First-principles data

Within optB88-vdW//rev-vdW-DF2, adsorbed SiHF3 on the Si-terminated (011) surface of MnP-type RhSi (axis convention b < a < c) (remark: the same calculation in rev-vdW-DF2 missed its lab check on binding energies) is found to have a harmonic free energy of adsorption at 10 Pa (200 °C) of 0.78 eV, a harmonic free energy of adsorption at 10 Pa (300 °C) of 0.99 eV and a harmonic free energy of adsorption at 10 Pa (400 °C) of 1.20 eV.
Within optB88-vdW//rev-vdW-DF2, Al(CH3CH(CH2)CH3)2Cl adsorbed on Al-terminated Al3Ti(110) (remark: the same calculation in rev-vdW-DF2 missed its lab check on binding energies; some starts fell apart, so it may be short-lived) is found to have a harmonic free energy of adsorption at 10 Pa (200 °C) of -0.03 eV, a harmonic free energy of adsorption at 10 Pa (300 °C) of 0.27 eV and a harmonic free energy of adsorption at 10 Pa (400 °C) of 0.56 eV.
PhEt adsorbed on Ru(10-15) (PhEt: ethylbenzene) was studied in rev-vdW-DF2 (remark: this method missed its lab check on binding energies), where its harmonic free energy of adsorption at 10 Pa (200 °C) equals -1.35 eV, its harmonic free energy of adsorption at 10 Pa (300 °C) equals -1.06 eV and its harmonic free energy of adsorption at 10 Pa (400 °C) equals -0.78 eV.
Within rev-vdW-DF2, a NH3 surface species on tetragonal MoSi2(110) with Mo and Si in the outermost layer (remark: this method missed its lab check on binding energies) is found to have a harmonic free energy of adsorption at 10 Pa (200 °C) of -0.06 eV, a harmonic free energy of adsorption at 10 Pa (300 °C) of 0.15 eV and a harmonic free energy of adsorption at 10 Pa (400 °C) of 0.37 eV.
CH3C(CH2)CH3 adsorbed at the Ru/Si-terminated (110) face of CsCl-type RuSi was studied in r²SCAN+rVV10//rev-vdW-DF2 (remark: the same calculation in rev-vdW-DF2 missed its lab check on binding energies), where its harmonic free energy of adsorption at 10 Pa (200 °C) equals 0.35 eV, its harmonic free energy of adsorption at 10 Pa (300 °C) equals 0.61 eV and its harmonic free energy of adsorption at 10 Pa (400 °C) equals 0.87 eV.
SiH3OC(CH3)(CHC(CH3)(O)) on the Co/Si termination of CoSi(100) was studied in rev-vdW-DF2 (remark: this method missed its lab check on binding energies; a lower, chelated state may have been missed), where its harmonic free energy of adsorption at 10 Pa (200 °C) equals -1.38 eV, its harmonic free energy of adsorption at 10 Pa (300 °C) equals -1.05 eV and its harmonic free energy of adsorption at 10 Pa (400 °C) equals -0.73 eV.
PF3 adsorbed on Mo(110) was studied in RPBE//rev-vdW-DF2 (remark: the same calculation in rev-vdW-DF2 missed its lab check on binding energies), where its harmonic free energy of adsorption at 10 Pa (200 °C) equals 0.33 eV, its harmonic free energy of adsorption at 10 Pa (300 °C) equals 0.58 eV and its harmonic free energy of adsorption at 10 Pa (400 °C) equals 0.82 eV.
Within optB88-vdW//rev-vdW-DF2, CF2O adsorbed on Ir(211) (remark: the same calculation in rev-vdW-DF2 missed its lab check on binding energies) is found to have a harmonic free energy of adsorption at 10 Pa (200 °C) of 0.14 eV, a harmonic free energy of adsorption at 10 Pa (300 °C) of 0.39 eV and a harmonic free energy of adsorption at 10 Pa (400 °C) of 0.64 eV.
Within optB88-vdW//rev-vdW-DF2, Al(CH3CH(CH2)CH3)2I adsorbed on Al-terminated θ-CuAl2(001) (remark: the same calculation in rev-vdW-DF2 missed its lab check on binding energies) is found to have a harmonic free energy of adsorption at 10 Pa (200 °C) of -0.40 eV, a harmonic free energy of adsorption at 10 Pa (300 °C) of -0.11 eV and a harmonic free energy of adsorption at 10 Pa (400 °C) of 0.18 eV.
Within optB88-vdW//rev-vdW-DF2, O2 adsorbed on the Si-terminated NiSi2(111) surface (remark: the same calculation in rev-vdW-DF2 missed its lab check on binding energies; some starts fell apart, so it may be short-lived) is found to have a harmonic free energy of adsorption at 10 Pa (200 °C) of -0.96 eV, a harmonic free energy of adsorption at 10 Pa (300 °C) of -0.74 eV and a harmonic free energy of adsorption at 10 Pa (400 °C) of -0.51 eV.
Within rev-vdW-DF2, SiCl4 adsorbed on the (131) surface of C54-phase TiSi2 with mixed Si/Ti termination (lattice parameters a < b < c) (remark: this method missed its lab check on binding energies) is found to have a harmonic free energy of adsorption at 10 Pa (200 °C) of 0.39 eV, a harmonic free energy of adsorption at 10 Pa (300 °C) of 0.62 eV and a harmonic free energy of adsorption at 10 Pa (400 °C) of 0.85 eV.
Within r²SCAN+rVV10//rev-vdW-DF2, AlH2(iPr-amd) adsorbed on Cu(111) (iPr-amd: N,N'-diisopropylacetamidinate) (remark: the same calculation in rev-vdW-DF2 missed its lab check on binding energies; some starts fell apart, so it may be short-lived) is found to have a harmonic free energy of adsorption at 10 Pa (200 °C) of -0.89 eV, a harmonic free energy of adsorption at 10 Pa (300 °C) of -0.61 eV and a harmonic free energy of adsorption at 10 Pa (400 °C) of -0.33 eV.
Within rev-vdW-DF2, Ru(CO)5 adsorbed on Al-terminated RuAl(100) (remark: this method missed its lab check on binding energies) is found to have a harmonic free energy of adsorption at 10 Pa (200 °C) of -0.66 eV, a harmonic free energy of adsorption at 10 Pa (300 °C) of -0.33 eV and a harmonic free energy of adsorption at 10 Pa (400 °C) of -0.01 eV.
H2 adsorbed on W(110) was studied in rev-vdW-DF2 (remark: this method missed its lab check on binding energies), where its harmonic free energy of adsorption at 10 Pa (200 °C) equals 0.52 eV, its harmonic free energy of adsorption at 10 Pa (300 °C) equals 0.71 eV and its harmonic free energy of adsorption at 10 Pa (400 °C) equals 0.91 eV.
Si3H8 adsorbed on the Si-terminated Mo3Si(110) surface was studied in r²SCAN+rVV10//rev-vdW-DF2 (remark: the same calculation in rev-vdW-DF2 missed its lab check on binding energies), where its harmonic free energy of adsorption at 10 Pa (200 °C) equals -0.81 eV, its harmonic free energy of adsorption at 10 Pa (300 °C) equals -0.50 eV and its harmonic free energy of adsorption at 10 Pa (400 °C) equals -0.20 eV.
CO2 on the γ-TiAl(110) surface terminated by Al was studied in r²SCAN+rVV10//rev-vdW-DF2 (remark: the same calculation in rev-vdW-DF2 missed its lab check on binding energies; the slab's lower magnetic state isn't used), where its harmonic free energy of adsorption at 10 Pa (200 °C) equals -0.08 eV, its harmonic free energy of adsorption at 10 Pa (300 °C) equals 0.17 eV and its harmonic free energy of adsorption at 10 Pa (400 °C) equals 0.41 eV.